DFT results

- CrIrTi₂ [Fm-3m, No. 225]: r²SCAN shear modulus 86.2 GPa, elastic modulus 224 GPa, Poisson's coefficient ν 0.30, crystallographic density Dx 9.79 g/cc, bulk modulus 188 GPa, elastic anisotropy index Aᵁ 0.05
- Ag₂LaSb₄Y [P4mm, No. 99]: r2SCAN+rVV10 EFG Vzz (La) 4.11 ×10²¹ V/m², La quadrupolar asymmetry parameter ηQ 0.00, modulus of the lanthanum nuclear quadrupole coupling e²Qq/h 20.5 MHz, max. NQR freq. (La) 4.39 MHz, EFG Vzz (Y) 1.35 ×10²¹ V/m², Y quadrupolar asymmetry parameter ηQ 0.00
- B₂Fe₂O₇Sr [R32, No. 155]: r2SCAN+U mean atomic volume 15.2 A^3/atom
- F₆OsYb [Fm-3m, No. 225]: r²SCAN distance between the nearest osmium and fluorine atoms 1.99 Å, distance between the nearest ytterbium and fluorine atoms 2.19 Å
- CHf₂In₂Ti₄ [Immm, No. 71]: r²SCAN modulus of the titanium nuclear quadrupole coupling e²Qq/h 55.3 MHz, max. NQR freq. (Ti) 11.8 MHz, EFG Vzz (In) 1.60 ×10²¹ V/m², In quadrupolar asymmetry parameter ηQ 0.41, modulus of the indium nuclear quadrupole coupling e²Qq/h 29.9 MHz, max. NQR freq. (In) 4.91 MHz
- Cl₂F₅Tl₃Zn₂ [I4/mmm, No. 139]: r2SCAN+rVV10 in-plane (ab) electron effective mass 0.92 mₑ, effective mass of electrons along the crystallographic c axis 0.47 mₑ
- HfZr2Pt [Imm2]: r²SCAN bare intraband plasma frequency ħω_p 4.04 eV, unscreened plasma energy (minimum over polarisation directions) 2.89 eV, lowest volume plasmon energy Ep 13.41 eV, plasmonic quality factor −ε1/ε2 at 633 nm 0.28, total solar absorptance of an opaque surface 36 %, visible light transmittance of a 10 nm film 23 %
- MnAu3Zn4 [I4/mmm]: r²SCAN E_form -0.21 eV per atom